Calculated properties

crystal & symmetry & case & theory & remark & result \\
\hline
a-InGaZnO4 & - & O atom (bonded to 1 In, 1 Ga and 1 Zn; 3.19 Å from the defect) at interstitial H (charge +1; as a hydroxyl; nearest metals Ga at 2.5 Å, Ga at 2.6 Å, In at 2.6 Å, Ga at 2.9 Å and Zn at 3.1 Å) & r2SCAN meta-GGA & not checked against measurements; a learned potential made the glass; without the cell's charged background, about 0.2 eV higher per unit of positive charge; with the core hole its sign may differ & initial-state chemical shift of the O 1s binding energy from its mean in the defect-free film -0.46 eV; initial-state O 1s core-level binding energy shift relative to the same atom in the defect-free structure 0.11 eV \\
attack of HF2⁻(aq) that breaks the Sn–O bond of Sn(OH)3-OSi(OH)3 (a cluster representing tin silicate) & - & with 3 extra explicit water molecules and 1 M etchant, route where the new group first attaches to the metal & B3LYP-D4/C-PCM & this method missed its lab check; the metal has fewer neighbors than in many solids, so may react far more easily than its film; the metal may hold too few waters; ωB97M-V's barriers on metals are below measured ones; forms with a further bridge, which can be much lower, were left out & Gibbs free energy increase at 25 °C between the two points that define the ωB97M-V barrier 48.5 kJ/mol \\
cubic copper & Fm-3m & Si_Cu-O_i pair, supercell of 108 sites, pair distance 3.28 Å, 3 shared host neighbours, O with 6 neighbouring Cu & r2SCAN meta-GGA & not checked against measurements & binding energy E_b (positive values indicate an attractive interaction) -0.090 eV \\
aqueous conversion of [Y(C2H4NO2)(H2O)6]²⁺ (dodecahedral, singlet, ligand bound by 1 amine N and 1 carboxyl O) to [Y(C2H4NO2)(H2O)7]²⁺ (capped square antiprismatic, singlet, ligand bound by 1 amine N and 1 carboxyl O) & - & balanced by liquid water; ligand, in any protonation state: glycinate & PBE0-D3(BJ)/SMD//B3LYP-D4 with no outer waters & not checked against measurements & ΔG⦵ at 25 °C 22.5 kJ/mol \\
the reaction cyclo[CCHCHCH(O)CHCH]* + O* → cyclo[CCCHCH(O)CHCH]* + OH* on Ru(10-15) & - & - & harmonic transition-state theory on optB88-vdW//rev-vdW-DF2 & the same calculation in rev-vdW-DF2 missed its lab check on barriers & log10 of the forward reaction rate per site in s⁻¹ at unit coverages and 200 °C -2.8; log10 of the forward reaction rate per site in s⁻¹ at unit coverages and 300 °C 0.1; log10 of the forward reaction rate per site in s⁻¹ at unit coverages and 400 °C 2.1; log10 of the reverse rate constant in s⁻¹ at 300 °C, per site at unit coverages 2.8 \\
cubic tantalum nitride & Fm-3m & stretched along [111], otherwise unconstrained & r2SCAN meta-GGA & in r2SCAN the structure is unstable, or nearly so, even before it's strained & Ta-N bond length (most elongated bond of this type) under a tensile strain of 12.5% 2.226 Å; Ta-N bond length (most elongated bond of this type) under a tensile strain of 15% 2.236 Å; Ta-N bond length (most elongated bond of this type) under a tensile strain of 17.5% 2.249 Å; Ta-N bond length (most elongated bond of this type) under a tensile strain of 20% 2.264 Å; Ta-N bond length (most elongated bond of this type) under a tensile strain of 22.5% 2.280 Å; Ta-N bond length (most elongated bond of this type) under a tensile strain of 25% 2.298 Å \\
In-Ga-Zn oxide (amorphous, 4:1:1 metal atomic ratio) & - & O atom (bonded to 3 In and 1 Ga; 2.65 Å from the defect) at an O vacancy holding one H (charge -1; as H on metal; the missing O was bonded to 3 In and 1 Zn; nearest metals Ga at 1.7 Å, In at 1.7 Å, In at 2.5 Å, In at 2.9 Å and Zn at 3.2 Å) & HSE06 on r2SCAN geometries & such values missed their lab check; a learned potential made the glass; metals trap two of the electrons, and in HSE06 such forms are almost never as stable as charge +1 & ¹⁷O C_Q 2.55 MHz \\
cubic cobalt disilicide & Fm-3m & Mn at an interstitial site (Mn_i) & r2SCAN meta-GGA & not checked against measurements & heat of solution of Mn from bulk manganese -0.66 eV \\
α-Al2O3 & R-3c & interstitial Ag & HSE06 hybrid DFT & a lower state may be missing; the guest may have taken a host atom's site; this method missed its lab check on levels & emission linewidth at 300 K for electron capture by the +2 charge state 0.84 eV \\
low quartz (silica) & - & N–H defect pair (N_O–H_i), charge -1, spin 1/2, about C1 symmetry, nucleus: N with 1 H at 1.08 Å and 2 Si at 1.67 Å, part of the defect, 1.08 Å from the atom with the most spin & HSE06 hybrid DFT & this charge is never the stable one & isotropic hyperfine parameter A_iso of ¹⁴N 61.8 MHz; ¹⁴N anisotropic hyperfine constant b (A∥ = a + 2b) 3.70 MHz; ¹⁴N nuclear quadrupole coupling constant -2.79 MHz; asymmetry parameter of the electric-field-gradient (EFG) tensor 0.41; Voronoi spin population of the atom 0.083 electrons; site-projected net spin of s character (PAW sphere) 0.020 electrons \\
La-doped ferroelectric ZrO2 (Pca21, 6.25% cation substitution, 1.56% of O sites vacant for charge compensation) with dopants filling adjacent (001) cation planes one after another & - & σ = 0, Zr30La2O63 cell, uniform +P → tetragonal → −P switching & DFT-LDA & the same calculation in r2SCAN+rVV10 missed its lab check; real films switch at far lower fields & theoretical intrinsic coercivity from the steepest slope of the polarization-reversal path, forward 13.6 MV/cm; E_c,int from the path's maximum slope, backward direction 8.5 MV/cm \\
silicon & - & Te-vacancy complex (Te_Si–V_Si), charge -1, spin 1/2, about Cs symmetry, nucleus: Si with 3 Si at 2.36 to 2.40 Å, with the most spin, mean of 2 alike & PBEsol on HSE06 geometries & - & Voronoi spin population of the atom 0.184 electrons \\
gaseous B(SiCl3)Cl2 & - & name: dichloro(trichlorosilyl)borane & ωB97X-D3(BJ) & - & ZPE correction 0.353 eV; smallest harmonic wavenumber 2 cm⁻¹; highest normal-mode frequency (harmonic) 983 cm⁻¹ \\
Sn_3 cluster adsorbed on W(110) & - & lowest-energy structure found, unreacted with the surface & DFT (PBEsol) & the same calculation in r2SCAN+rVV10 missed its lab check; the program warned about an electronic state & E_b = (E_slab + n E_atom − E_cluster/slab)/n 4.88 eV \\
In-Ga-Zn oxide (amorphous, 1:1:4 metal atomic ratio) & - & Zn atom (bonded to 5 O; 3.36 Å from the defect) at interstitial H (charge -1; as H on metal; nearest metals Ga at 1.5 Å, Ga at 2.3 Å, Zn at 2.5 Å, Zn at 3.0 Å and Ga at 3.1 Å) & HSE06 on r2SCAN geometries & such values missed their lab check; a learned potential made the glass; usually not the lowest form at this charge & ⁶⁷Zn C_Q -19.1 MHz \\
CoCl2⁻ formation by gas-phase elimination of atomic H from CoHCl2⁻ & - & - & ωB97M-V//ωB97X-D3(BJ) & not checked against measurements & reaction energy for dissociation at 0 K 1.95 eV \\
monoclinic gallium oxide & - & O-site N (N_O), charge -1, at a 4-fold site of O, Cs symmetry, local vibrational mode: the only one, mainly a stretch of Ga-N & r2SCAN meta-GGA & its lab check passed, but had no case like this; may lie within the host's longitudinal optical band & harmonic wavenumber shift Δν for ¹⁵N-for-¹⁴N substitution at the defect's nitrogen atom -19.9 cm⁻¹; Δω_harm (¹⁶O → ¹⁸O at a nearby O site) -4.3 cm⁻¹ \\
beta-LiPb & Pm-3m & r2SCAN structure & r2SCAN with spin–orbit coupling + Boltzmann transport with a constant mean free path & not checked against measurements; the lattice has imaginary phonons at 295 K in one or more functionals & three-axis average of the transverse orbital MR at a field-mean free path product of 100 T nm 1.1 %; three-axis average of the transverse orbital MR at a field-mean free path product of 1000 T nm 31 %; orbital Δρ_∥/ρ_0 averaged over three axes at Bℓ = 100 T·nm 0.43 %; orbital Δρ_∥/ρ_0 averaged over three axes at Bℓ = 1000 T·nm 7.5 % \\
O-site N in amorphous In-Ga mixed oxide ([In]:[Ga] = 1:1) & - & O site, first coordination shell in the undefected structure: 2 Ga (1.84, 1.84 Å) + 1 In (2.18 Å) & HISS & a learned potential made the glass; not checked against measurements, and a related check on crystals missed; one site in one model & V_O filling energy per ½N2 (charge 0 vacant, -1 occupied, ε_F at the CBM, negative if energy is released) -0.55 eV; V_O filling energy per ½N2 (charge +2 vacant, -1 occupied, ε_F at the CBM, negative if energy is released) -0.62 eV \\
orthorhombic Sr2Pd2Al & Fdd2 & structure optimized with r2SCAN, axes chosen so that b > a > c & HSE06 hybrid DFT & - & ballistic-limit conductance per cross-sectional area, current crossing the (001) plane 0.186 ×10¹⁵ S/m²; ballistic-limit conductance per cross-sectional area, current crossing the (100) plane 0.203 ×10¹⁵ S/m²; ballistic-limit conductance per cross-sectional area, current crossing the (010) plane 0.292 ×10¹⁵ S/m²; ballistic-limit conductance per cross-sectional area, current crossing the (110) plane 0.230 ×10¹⁵ S/m²; ballistic-limit conductance per cross-sectional area, current crossing the (101) plane 0.199 ×10¹⁵ S/m²; ballistic-limit conductance per cross-sectional area, current crossing the (011) plane 0.209 ×10¹⁵ S/m² \\
orthorhombic AuGa & Pnma & r²SCAN geometry, b < a < c setting & PBEsol + Boltzmann transport with a constant relaxation time & the same calculation in r2SCAN missed its lab check on Hall coefficients for a constant mean free path; so anisotropic that a polycrystal's value can lie far from the mean & ordinary R_H at 295 K (H ∥ a, low-field limit, negative if electron-like) 0.367 ×10⁻¹⁰ m³/C; ordinary Hall coefficient for B ∥ b and ω_cτ ≪ 1 at 295 K (R_H < 0 for electrons) -0.752 ×10⁻¹⁰ m³/C; 295 K low-field ordinary Hall coefficient (B along c, electrons negative, holes positive) -0.239 ×10⁻¹⁰ m³/C; ordinary Hall coefficient R_0 in the weak-field limit at 295 K, averaged over directions (negative for electron-like carriers) -0.208 ×10⁻¹⁰ m³/C \\
reaction Mo((CH3)3CN)2(N(CH3)2)2* → Mo(CH3C(CH2)(CH3)N)((CH3)3CN)(N(CH3)2)2* + H* on Mo(110) precovered with 1.1 (CH3)3CN per nm² & - & in-plane cell area 1.75 nm² & harmonic transition-state theory on optB88-vdW//rev-vdW-DF2 & the same calculation in rev-vdW-DF2 missed its lab check on clean surfaces' barriers; may be too fast, as any rise to the separated fragments isn't counted & log₁₀ of the reaction probability per gas-surface collision at 300 °C, without blocking by the layer 0.0 \\
a-HfO2 slab with 6.7 surface OH per nm² & - & reaction HfCl4 → HfCl3* + Cl* at a full inhibitor layer of ethanethiol (bound by EtSH + OH* → C2H5S* + H2O; 3.3 per nm²), A = 1.19 nm² per cell & r2SCAN+rVV10 & not checked against measurements; one patch of a glass that a learned potential made; the top may be a constrained point on the way into the layer & energy of the transition state with respect to the separated reactants -0.33 eV; ΔE_TS, inhibited minus uninhibited surface, each at its best site 1.95 eV \\
H-covered Si(001)-2×1 & - & reaction SnCl2(g) + H* → SnHCl2* (insertion in a surface bond) at a surface Ge atom next to Si, 2.36 nm² cell & transition-state theory on HSE06-D3(BJ)//r2SCAN+rVV10 & not checked against measurements & log10 of the reaction rate per free site (s⁻¹) from the gas phase at 1 Torr and 400 °C -3.7; log10 of the reaction rate per free site (s⁻¹) from the gas phase at 1 Torr and 600 °C -2.4; log10 of the reaction rate per free site (s⁻¹) from the gas phase at 1 Torr and 800 °C -1.6; log10 of the reaction rate per free site (s⁻¹) from the gas phase at 1 Torr and 1000 °C -1.0; log10 surface reaction rate constant (s⁻¹, from the adsorbed state, 400 °C) 1.9; log10 surface reaction rate constant (s⁻¹, from the adsorbed state, 600 °C) 4.4 \\